Simulation summary

Within r2SCAN meta-GGA, Si9O4N6 [Cm] is found to have a calculated E_g of 0.90 eV.

The (1 0 0) surface plane of BeGa2SiN4 [Pc] was studied in r2SCAN meta-GGA (remark: may be polar), where its surface energy γ equals 2.55 J m⁻².

Within r2SCAN meta-GGA, Hf2MnOs [Fm-3m] is found to have a magnetic moment of 0.43 μ_B/atom.

The (1 0 0) surface plane of Ti7N8 [Fm-3m] was studied in r2SCAN meta-GGA, where its surface energy γ equals 1.40 J m⁻².